Ti on Si's site near the interface of nitrided SiO2 on the polar faces of 4H-SiC, 3.1 Å into the 4H-SiC from interface 1, the Si face, (0001), of 4H-SiC against nitrided SiO2 by TASK (remark: one site in one model) → thermodynamic transition level ε(0/-1) relative to the 4H-SiC valence band maximum 2.68 eV